Compound & Space group & Case & Method & Remark & Result \\
\hline
Pt3Ag4 & R3 & substitutional Au on the Ag site (Au(Ag)) (site 1 of 2), 1 in 16 & DFT (PBEsol) & - & ΔE_sub -0.07 eV \\
Al3BP2As2 & Pmm2 & substitutional Sn on the Al site (Sn(Al)) (next to 4 As), 1 in 12 & hybrid DFT (HSE06) & - & calculated width of the largest electronic gap close to EF 1.246 eV; calculated E_LUMO − E_HOMO 0.000 eV \\
WMo9Ge6 & C2 & V substituting for Mo (6-fold site), 1 in 18 & DFT (PBEsol) & - & N(E) within ~0.4 eV of EF 0.661 states/eV per atom \\
Cu2In & Fd-3m & - & DFT (r2SCAN) & - & length of lattice vector a 7.055 Å \\
MgV2O2F8 & C2/m & free-standing 2D crystal, 3 layers & HSE06+D3(BJ) & - & electron affinity χ 5.70 eV \\
NiZnAl4 & I41/amd & (110) surface plane, 4.1 Å film & DFT-LDA & - & N(E) within ~0.2 eV of EF 0.548 states/eV per atom \\
In2Ga6AsSb7 & P1 & - & hybrid DFT (HSE06) & - & calculated E_LUMO − E_HOMO 0.026 eV \\
Ta2MnFe & Fm-3m & (110) surface plane, 4.3 Å film & DFT (PBEsol) & - & N(E) within ~0.2 eV of EF 1.150 states/eV per atom; maximum atom-resolved spin moment 0.000 μ_B; spin polarization around the Fermi energy -27.26 % \\
FrCdI3 & C2/m & (110) surface plane, 17.4 Å film & hybrid DFT (HSE06) & - & specific surface energy 0.06 J/m2 \\
SrScPd2Al & I-4m2 & (100) surface, 4.3 Å film & DFT (PBEsol) & - & work function Φ 3.08 eV \\
Ti4MoNi & P4/mmm & neutral antisite Mo on the Ti sublattice (Mo(Ti)) (next to 4 Mo, 1 Ni and 9 Ti), 24-atom cell, from the pure elements & DFT (r2SCAN) & - & defect formation energy -0.51 eV \\
Y3Cu2 & Cmmm & (100) surface plane, 4.4 Å film & DFT (r2SCAN) & - & work function Φ 2.98 eV \\
Ba3Zr2PbO9 & P-3m1 & - & SCAN & - & cell volume per atom 15.1 Å^3/atom \\
SrTiIr & P4/nmm & (100) surface plane, 6.4 Å film & DFT (r2SCAN) & - & calculated VBM–CBM gap 0.00 eV \\
PdIn & C2/m & (100) surface plane, 17.7 Å film & hybrid DFT (HSE06) & doubtful: it includes the strain energy of another functional's geometry & specific surface energy 1.37 J/m2 \\
NbFeGe & Pnma & (010) surface, 5.7 Å film & hybrid DFT (HSE06) & doubtful: it includes the strain energy of another functional's geometry & specific surface energy 2.66 J/m2 \\
KMgSbCl6 & P312 & (11-20) surface plane, 6.7 Å film & HISS & - & electron affinity χ 3.08 eV \\
Zr5BN4 & I4/m & - & GAM & - & N(E) within ~0.4 eV of EF 0.283 states/eV per atom \\
AsP & - & substitutional Ge on the As site (Ge(As)) in a sheet, 12.5% Ge & HSEsol & doubtful & calculated width of the largest electronic gap close to EF 1.108 eV \\
Rb2NiF5 & P4/mmm & substitutional Cs on the Rb site (Cs(Rb)), 1 in 8 & DFT (r2SCAN) & - & length of lattice vector a 6.029 Å; unit-cell parameter c 4.047 Å; average nearest-neighbor distance at the 10-coordinate dopant site 3.039 Å; change in cell volume per atom 2.113 % \\
KHoS2 & R-3m & - & PBEsol+SOC & not the ground state & total magnetic moment per atom 0.97 μB/atom \\
Rb3FeO3 & C2/m & substitutional In on the Fe site (In(Fe)), 1 in 4 & HISS & - & calculated width of the largest electronic gap close to EF 3.896 eV; calculated E_LUMO − E_HOMO 3.896 eV; net spin magnetisation per cell 5 μ_B; maximum atom-resolved spin moment 3.941 μ_B \\
ScInS2 & R-3m & substitutional Pb on the In site (Pb(In)), 1 in 7 & hybrid DFT (HSE06) & doubtful: the cells may differ in a second way, such as a distortion that only some of them made, so their differences needn't come from the stated change & calculated width of the largest electronic gap close to EF 0.732 eV \\
Ge3Si2C & P3m1 & - & DFT-LDA & - & N(E) within ~0.4 eV of EF 0.126 states/eV per atom \\
Sn2PtSe6 & P-31m & substitutional P on the Se site (P(Se)), 1 in 18 & rVV10 & doubtful & net spin magnetisation per cell 0.168 μ_B; maximum atom-resolved spin moment 0.026 μ_B \\
TlGaF6 & R-3 & substitutional Si on the Ga site (Si(Ga)), 1 in 4 & mBEEF & doubtful & net spin magnetisation per cell 0.406 μ_B; maximum atom-resolved spin moment 0.066 μ_B \\
Cu3Au-type Pt3Sn & - & (311) surface plane, 4.8 Å film & DFT (PBEsol) & - & work function Φ 5.01 eV \\
MnFePt2Ni8 & C2/m & - & hybrid DFT (HSE06) & - & total magnetic moment per atom 1.28 μB/atom \\
CdPd3O4 & Pm-3n & neutral Cd vacancy, 32-atom cell, from the pure elements & r2SCAN+rVV10 & - & defect formation energy 1.87 eV \\
YAuSi & P-6m2 & neutral Si monovacancy (V(Si)), 36-atom cell & r2SCAN+SOC & - & N(E) within ~0.4 eV of EF 0.490 states/eV per atom \\
BaPt2InSn & P-1 & neutral C interstitial (C(i)), 30-atom cell & DFT (r2SCAN) & - & maximum displacement of a host atom from its unrelaxed position 0.487 Å \\
BaAu4In6 & P-6m2 & substitutional Ag on the In site (Ag(In)) (11-fold site), 1 in 18 & DFT (PBEsol) & - & N(E) within ~0.4 eV of EF 0.355 states/eV per atom \\